When a WSe2/MoSe2/WSe2 van der Waals heterostructure with the bottom-to-top stacking sequence AbA/BcB/CbC (sites labeled bottom to top, uppercase for anions and lowercase for cations, strained to the same lattice parameter) is calculated with HSE06 on r2SCAN+rVV10 geometries (remark: not checked against measurements), the contribution of layer 2 from the bottom to the conduction band minimum is 100 % and the contribution of layer 3 from the bottom to the conduction band minimum is 0.00 %.